Simulation summary

At the r2SCAN+U level, Li4Ni3Mn(PO4)4 in Pm shows an elastic shear modulus of 61 GPa and a Young's modulus (Y) of 153 GPa.

At the DFT-r2SCAN level, ZrHf2C3 in P-3m1 shows a volume of 13 Å^3/atom.